harmonic transition-state theory on RPBE//rev-vdW-DF2 run on dissociation of adsorbed Mo((CH3)3CN)Cl2 into adsorbed MoCl2 and adsorbed (CH3)3CN on Mo(110) finished: log10 of the site-normalized backward rate constant in s⁻¹ at unit coverages, 300 °C = -2.8
harmonic transition-state theory on r2SCAN+rVV10//rev-vdW-DF2 run on reaction Ru(dmbd)(CO)3* → Ru(dmbd)(CO)2* + CO* on Ru(10-15), dmbd: 2,3-dimethylbutadiene (remark: the same calculation in rev-vdW-DF2 missed its lab check on barriers; a bond is so stretched that an adsorbate may be little more than its pieces; it probably has a faster way to split) finished: log10 of the site-normalized backward rate constant in s⁻¹ at unit coverages, 300 °C = -10.0
harmonic transition-state theory on RPBE//rev-vdW-DF2 run on Langmuir–Hinshelwood step NH3* + F* → NH2* + HF* on the Al-terminated (110) face of γ-TiAl finished: log10 of the site-normalized backward rate constant in s⁻¹ at unit coverages, 300 °C = 8.1
harmonic transition-state theory on r2SCAN+rVV10//rev-vdW-DF2 run on bond cleavage in Mo(NH)F5* yielding Mo(NH)F4* and F* on the Mo/N-terminated (001) facet of β-phase Mo2N (remark: the same calculation in rev-vdW-DF2 missed its lab check on barriers) finished: log10 of the site-normalized backward rate constant in s⁻¹ at unit coverages, 300 °C = -9.7
harmonic transition-state theory on rev-vdW-DF2 run on TiBr4* decomposition to TiBr3* + Br* on the Si termination of C49-TiSi2(021) in the a < c < b cell setting (remark: this method missed its lab check on barriers; the surface itself rearranges; DFT didn't follow the whole path) finished: log10 of the site-normalized backward rate constant in s⁻¹ at unit coverages, 300 °C = -0.6
harmonic transition-state theory on RPBE//rev-vdW-DF2 run on detachment of acac from SiH2 in SiH2OC(CH3)(CHC(CH3)(O))* on Ir(111), with both fragments remaining adsorbed, acac: acetylacetonate (remark: only an estimate, as no saddle converged; further bonds break past the saddle) finished: log10 of the site-normalized backward rate constant in s⁻¹ at unit coverages, 300 °C = 12.7
harmonic transition-state theory on RPBE//rev-vdW-DF2 run on the reaction SiCl3CH3* → CH3* + SiCl3* on Si-terminated hexagonal MoSi2(10-11) finished: log10 of the site-normalized backward rate constant in s⁻¹ at unit coverages, 300 °C = -5.6, log10 of the reactive sticking coefficient at 300 °C = -25.0
harmonic transition-state theory on optB88-vdW//rev-vdW-DF2 run on reaction dmap* → CH3N(CH3)CH2CH(CH2)O* + H* on Al-terminated θ-CuAl2(001), dmap: 1-dimethylamino-2-propoxide (remark: the same calculation in rev-vdW-DF2 missed its lab check on barriers; the surface itself rearranges) finished: log10 of the site-normalized backward rate constant in s⁻¹ at unit coverages, 300 °C = 0.5